DFT results

Crystal  Space group  Method  Remark  Formation energy [eV per atom]
Be3SeTe2  #9  PBEsol  -  -0.48
Co7Ni5  #25  HSE06  doubtful: the cell isn't fully relaxed  -0.14
TaNb2WC4  R3m  OFR2  -  -0.48
bismuth orthoniobate  #15  r2SCAN  -  -2.34
Hf5S2Se6Te2  #156  rev-vdW-DF2  -  -1.31
InB4N2As3  #160  r2SCAN  -  0.09
Mg2MnN3  #2  PET-OMat-S (machine-learned potential)  -  -0.57
LaAuZn2Si  Imm2  r2SCAN  -  -0.61
Fe2WMoS8  Imm2  MACE-MPA-0 (machine-learned potential)  doubtful: it includes the strain energy of another functional's geometry  -0.50
Zn2Cd2S2TeSe  #123  r2SCAN  -  -0.43
ZrTiSi2  #25  SCAN  doubtful: it includes the strain energy of another functional's geometry  -0.52
NiAg3Cu4  #25  PET-OMat-S (machine-learned potential)  -  0.12
V2Ir  #139  HSE06  -  -0.49
Rh4CuAl3  #166  optB88-vdW  doubtful: it includes the strain energy of another functional's geometry  -0.83
URuGa5  #123  PET-OMat-S (machine-learned potential)  not the ground state  -0.34
Ge2S3Te  P3m1  LDA  -  -0.25
LiAlPb2O6  #146  LDA  doubtful: it includes the strain energy of another functional's geometry  -1.97
BaZnO2  P3121  HSE06  -  -2.15
Ag2In2S3Te  C2  HSE06  -  -0.50
Pb9Sb8S21  C2/c  HSE06  -  -0.43
Ca5O4Se  #12  PBEsol  -  -2.73
FeMn  #51  PBEsol  doubtful  -0.07
Ta3Pt2  #139  PBEsol  -  -0.49
Mg2ZrGeO6  #146  AM05  -  -2.56